We ran PW91 on WV2 (Fd-3m) and found that its computed bandgap is 0.00 eV.

We ran revPBE+D3 on 3C-SiC (F-43m) (+2% biaxial strain in the (110) plane) and found that its harmonic mean of the directional hole effective masses is 0.503 m_e, its E(ε) − E(0) is 14.46 meV per atom and its mean in-plane stress σ∥ (positive = tensile) is 10.58 GPa. As measured, unstrained SiC (3C, F-43m) has a hole mass of 0.45 m_e.

We ran HSE03 on Cu2O (No. 224) (+1% uniaxial strain along [001]) and found that its computed minimum direct energy gap is 1.811 eV. Measurements on unstrained Cu2O (Pn-3m) find a band gap of 2.0 eV (0 K).

We ran DFT-PBEsol on AlB2-type VB2 (P6/mmm) and found that its density of states within about 0.2 eV of the Fermi energy is 0.391 states/eV per atom, its mean magnitude of the group velocity on the Fermi surface is 5.029 10⁵ m/s, its modulus of rigidity (Hill average) is 255.3 GPa, its polycrystalline Young's modulus (Hill) is 596.3 GPa, its second-order elastic constant C11 is 709.2 GPa and its second-order elastic constant C12 is 126.8 GPa. In the lab, VB2 (P6/mmm) shows a Young's modulus of 510 GPa.

We ran SevenNet-0 (machine-learned potential) on C3NbTi2 (No. 164) and found that its ΔHf is -0.81 eV/atom.

When GeMoSiW (No. 25) is calculated with r2SCAN+SOC, the density of states within about 0.2 eV of the Fermi energy is 0.340 states/eV per atom and the mean magnitude of the group velocity on the Fermi surface is 4.112 10⁵ m/s.

When wurtzite CdSe (P63mc) is calculated with DFT-PBEsol (remark: doubtful), the αc at 300 K is 2.509 ppm/°C. When it is measured, the linear thermal expansion coefficient is 2.45 10⁻⁶/K (wurtzite, along c, 300 K).

We ran DFT (LDA) on AlN2Ti (No. 123) and found that its B0 is 290 GPa.